Calculated properties

Calculations on KSnBr3 (Cmcm) with r²SCAN+rVV10 yield an electron effective mass of 0.53 mₑ.

Calculations on triclinic Rb<sub>3</sub>AgO<sub>3</sub> (P-1, No. 2) with r2SCAN yield an electron effective mass of 14.00 mₑ.

Calculations on trigonal MgZnSnF<sub>6</sub> (P312, No. 149) with r2SCAN yield an electron effective mass of 0.64 mₑ.

Calculations on trigonal KAu<sub>3</sub>S<sub>2</sub> (P-3m1, No. 164) with r²SCAN+rVV10 yield an electron effective mass of 0.43 mₑ.

With r²SCAN+rVV10, we obtain for UY2Rb3S6 (C2/m) an electron effective mass of 0.46 mₑ.

Calculations on monoclinic MgMnP<sub>4</sub>O<sub>12</sub> (C2/c, No. 15) with r²SCAN+U yield an electron effective mass of 0.53 mₑ.

With r²SCAN+rVV10, we obtain for In2ZrBr6 (P4/mnc) an electron effective mass of 1.60 mₑ.

Calculations on C4H6Ag2F6O7S2 (P-1) with r²SCAN+rVV10 yield an electron effective mass of 1.40 mₑ.

Calculations on cubic NaTl<sub>2</sub>GaF<sub>6</sub> (Fm-3m, No. 225) with r2SCAN yield an electron effective mass of 0.51 mₑ.

Calculations on rhombohedral ordered K<sub>0.2</sub>Na<sub>0.8</sub>Cl (R-3m, No. 166) with r2SCAN yield an electron effective mass of 0.43 mₑ.

Calculations on Cu2Mn3O8 (C2/m) with r²SCAN+U yield an electron effective mass of 2.10 mₑ.

With r²SCAN+rVV10, we obtain for triclinic C<sub>8</sub>H<sub>6</sub>BrIN<sub>2</sub>O<sub>3</sub> (P-1, No. 2) an electron effective mass of 3.60 mₑ.

With r²SCAN+rVV10, we obtain for monoclinic C<sub>10</sub>H<sub>10</sub>Cl<sub>4</sub>N<sub>4</sub>Zn (C2/c, No. 15) an electron effective mass of 2.00 mₑ.

Calculations on BaSrInWO6 (C2/c, no. 15) with r²SCAN+U yield an electron effective mass of 3.10 mₑ.

Calculations on orthorhombic ZnNiTiO(PO<sub>4</sub>)<sub>2</sub> (Pnma, No. 62) with r²SCAN+U yield an electron effective mass of 8.10 mₑ.

With r²SCAN+rVV10, we obtain for orthorhombic CsAuSe (Cmcm, No. 63) an electron effective mass of 0.39 mₑ.

Calculations on monoclinic C<sub>6</sub>H<sub>7</sub>Br<sub>2</sub>N (P2<sub>1</sub>/c, No. 14) with r²SCAN+rVV10 yield an electron effective mass of 8.10 mₑ.

Calculations on orthorhombic RaGdAgTe<sub>3</sub> (Cmcm, No. 63) with r²SCAN+rVV10 yield an electron effective mass of 0.61 mₑ.

With r²SCAN+U+rVV10, we obtain for trigonal ferric chloride (P312, No. 149) an electron effective mass of 12.00 mₑ.

With r2SCAN, we obtain for monoclinic BaBiO(AsO<sub>4</sub>) (C2/m, No. 12) an electron effective mass of 0.54 mₑ.

Calculations on CaCuCo2F8 (Cmmm) with r²SCAN+U yield an electron effective mass of 33.00 mₑ.

Calculations on monoclinic KBaYSi<sub>2</sub>O<sub>7</sub> (P2<sub>1</sub>/c, No. 14) with r2SCAN yield an electron effective mass of 0.52 mₑ.

Calculations on monoclinic C<sub>4</sub>H<sub>4</sub>CdN<sub>6</sub>S<sub>4</sub> (C2/c, No. 15) with r²SCAN+rVV10 yield an electron effective mass of 2.30 mₑ.

Calculations on tetragonal Fe<sub>4</sub>OF<sub>6</sub> (P4<sub>2</sub>/nmc, No. 137) with r²SCAN+U yield an electron effective mass of 0.50 mₑ.